Q: What does B3LYP-D4/C-PCM give for intermediate II of the aqueous-phase hydrolysis of Si–O in SiF3–OSiH3 (SiO2 cluster) (1 further explicit water, in pure water, associative path; at this point: adduct)?
A: The Si–O distance to the leaving group is 1.877 Å.

Task: estimate the B3LYP-D4/C-PCM result for the first transition state in the aqueous cleavage of the Si-O bond of Si(CH3)2(OH)-OSi(OH)3 (a cluster model of a low-k organosilicate) by HF with HCl (3 further explicit waters, etchant at 1 mol/L, its parts already together, associative path; at this point: Si-F forms and 2 H transfers).
Answer: Si–O distance to the leaving group 1.649 Å, imag. freq. (abs. value) 241 cm-1, forming Si–F bond distance 2.141 Å and ∠(incoming group···central atom–leaving group) 86 deg

Task: estimate the B3LYP-D4/C-PCM result for the first transition state for Si–O bond cleavage in Si(OH)3-OSi(OH)3 (SiO2 cluster model) by H3PO4 in water (4 further explicit waters, etchant at 1 mol/L, associative path; at this point: Si-O forms and H transfer).
Answer: Si–O distance to the leaving group 1.626 Å, imag. freq. (abs. value) 146 cm-1, forming Si–O bond distance 2.290 Å and ∠(incoming group···central atom–leaving group) 84 deg

Task: estimate the B3LYP-D4/C-PCM result for the first transition state in the aqueous cleavage of the Si-O bond of Si(CH2NH2)(OH)2-OSiH3 (a cluster model of a low-k film or a silane's monolayer) by H3PO4 (3 further explicit waters, etchant at 1 mol/L, associative path; at this point: Si-O forms).
Answer: Si–O distance to the leaving group 1.688 Å, imag. freq. (abs. value) 114 cm-1, forming Si–O bond distance 2.272 Å and ∠(incoming group···central atom–leaving group) 174 deg

Task: estimate the B3LYP-D4/C-PCM result for IM2 in HF-assisted H2O cleavage of the Si–O bond of the SiO2 model cluster Si(OH)2F–OSi(OH)3 in water (3 further explicit waters, etchant at 1 mol/L, associative path; at this point: adduct).
Answer: Si–O distance to the leaving group 1.893 Å

Task: estimate the B3LYP-D4/C-PCM result for the second transition state in the aqueous cleavage of the Si-O bond of Si(OSiH3)2(O⁻)-OSiH3 (a cluster model of SiO2 in an alkali) by HF (3 further explicit waters, etchant at 1 mol/L, associative path; at this point: Si-O breaks).
Answer: Si–O distance to the leaving group 2.441 Å and imag. freq. (abs. value) 135 cm-1

Task: estimate the B3LYP-D4/C-PCM result for the first intermediate in the aqueous cleavage of the Si-O bond of Si(OH)3-OSi(NH2)3 (a cluster model of silicon oxynitride) by water (helped by H3PO4) (3 further explicit waters, etchant at 1 mol/L, associative path; at this point: adduct).
Answer: Si–O distance to the leaving group 1.778 Å

Q: What does B3LYP-D4/C-PCM give for the third transition state in the aqueous cleavage of the Si-O bond of Si(OH)3-OH by water (helped by NH3) (3 further explicit waters, etchant at 1 mol/L, associative path; at this point: H transfer)?
A: The Si–O distance to the leaving group is 1.843 Å and the imag. freq. (abs. value) is 587 cm-1.

Task: estimate the B3LYP-D4/C-PCM result for the second transition state of Si-O bond rupture in the wet etching of SiO2 by aqueous H2PO4⁻ (cluster model Si(OSiH3)2(OH)-OH) (3 further explicit waters, etchant at 1 mol/L, associative path; at this point: H transfer).
Answer: Si–O distance to the leaving group 1.835 Å and imag. freq. (abs. value) 680 cm-1

Q: What does B3LYP-D4/C-PCM give for the third intermediate in the aqueous cleavage of the Si-O bond of Si(NH2)2(OH)-OSiH3 (a cluster model of silicon oxynitride) by HF2⁻ with NH4⁺ (3 further explicit waters, etchant at 1 mol/L, its parts already together, associative path; at this point: adduct)?
A: The Si–O distance to the leaving group is 1.744 Å.

Q: What does B3LYP-D4/C-PCM give for the second transition state in the aqueous cleavage of the Si-O bond of Si(OH)F2-OSiH3 (a cluster model of SiO2) by HF (4 further explicit waters, etchant at 1 mol/L, associative path; at this point: Si-O breaks and H transfer)?
A: The Si–O distance to the leaving group is 2.494 Å and the imag. freq. (abs. value) is 91 cm-1.

Q: What does B3LYP-D4/C-PCM give for the first intermediate of hydrolysis of the Si-O bond of the SiO2 cluster model Si(OH)F2-OSiH3 in water (2 further explicit waters, in pure water, associative path; at this point: adduct)?
A: The Si–O distance to the leaving group is 1.659 Å.

Task: estimate the B3LYP-D4/C-PCM result for the first transition state in the aqueous cleavage of the Si-O bond of Si(OH)2F-OSi(OH)3 (a cluster model of SiO2) by HF2⁻ (2 further explicit waters, etchant at 1 mol/L, associative path; at this point: Si-F forms).
Answer: Si–O distance to the leaving group 1.626 Å, imag. freq. (abs. value) 178 cm-1, forming Si–F bond distance 2.264 Å and ∠(incoming group···central atom–leaving group) 84 deg

Task: estimate the B3LYP-D4/C-PCM result for the intermediate in the aqueous cleavage of the Si-O bond of Si(SiH3)3-OH (a cluster model of silicon) by water (3 further explicit waters, in pure water, associative path; at this point: adduct).
Answer: Si–O distance to the leaving group 1.732 Å

Task: estimate the B3LYP-D4/C-PCM result for the third transition state in the aqueous cleavage of the Si-O bond of SiF3-OSi(OH)3 (a cluster model of SiO2) by acetic acid (3 further explicit waters, etchant at 1 mol/L, associative path; at this point: Si-O breaks and H transfer).
Answer: Si–O distance to the leaving group 2.996 Å and imag. freq. (abs. value) 55 cm-1

Task: estimate the B3LYP-D4/C-PCM result for the intermediate of the aqueous SiH(GeH3)2-OH + HF2⁻ reaction (Si–O cleavage, SiGe cluster model) (3 further explicit waters, etchant at 1 mol/L, associative path; at this point: adduct).
Answer: Si–O distance to the leaving group 1.886 Å, new-bond length d(Si–F) 1.785 Å and angle of the new bond relative to the bond to the leaving group 176 deg

Task: estimate the B3LYP-D4/C-PCM result for the second intermediate in the aqueous cleavage of the Si-O bond of Si(CH2CH2CF3)(OH)2-OSiH3 (a cluster model of a low-k film or a silane's monolayer) by HF (3 further explicit waters, etchant at 1 mol/L, associative path; at this point: adduct).
Answer: Si–O distance to the leaving group 1.988 Å, new-bond length d(Si–F) 1.701 Å and angle of the new bond relative to the bond to the leaving group 174 deg

Task: estimate the B3LYP-D4/C-PCM result for the INT2 structure on the aqueous-phase pathway for Si–O scission of Si(OSiH3)F2-OSiH3 (a molecular model of SiO2) by the HF2⁻ anion (2 further explicit waters, etchant at 1 mol/L, associative path; at this point: adduct).
Answer: Si–O distance to the leaving group 1.789 Å

Task: estimate the ωB97X-D3(BJ) result for the transition state of the gas-phase ligand exchange Cu(P(CH3)3)(acac) + SiH2Cl2 → Cu(P(CH3)3)Cl + SiH2ClOC(CH3)(CHC(CH3)(O)) (singlet path; acac: acetylacetonate).
Answer: forming Si–O bond length 1.80 Å and Mayer bond order (MBO) of the Si–O bond being formed 0.73

Task: estimate the B3LYP-D4/C-PCM result for the second intermediate in the aqueous cleavage of the Si-O bond of SiF-O at a corner of the prism Si6O9, on the edge between its two triangles, whose other corners bear H (a cluster model of SiO2) by acid hydrolysis with H3O⁺ (3 further explicit waters, etchant at 1 mol/L, associative path; at this point: adduct).
Answer: Si–O distance to the leaving group 1.697 Å

Q: What does B3LYP-D4/C-PCM give for the first intermediate in the aqueous cleavage of the Si-O bond of Si(OSiH3)F2-OSiH3 (a cluster model of SiO2) by acid hydrolysis with H3O⁺ (2 further explicit waters, etchant at 1 mol/L, associative path; at this point: adduct)?
A: The Si–O distance to the leaving group is 1.667 Å.

Q: What does B3LYP-D4/C-PCM give for the second transition state in the aqueous cleavage of the Si-O bond of SiF3-OSn(OH)3 (a cluster model of a silicate of Sn) by water (helped by H3PO4) (3 further explicit waters, etchant at 1 mol/L, associative path; at this point: H transfer)?
A: The Si–O distance to the leaving group is 1.618 Å and the imag. freq. (abs. value) is 330 cm-1.

Q: What does ωB97X-D3(BJ) give for the transition state of the gas-phase ligand exchange Rh(hfac)(CO)2 + Si2H6 → RhH(CO)2 + CF3C(O)CHC(CF3)OSiH2SiH3 (singlet path, step 1 of 2; hfac: hexafluoroacetylacetonate)?
A: The silicon–oxygen distance for the bond that the reaction forms is 3.10 Å and the Mayer bond index of the Si-O bond that the reaction creates is 0.00.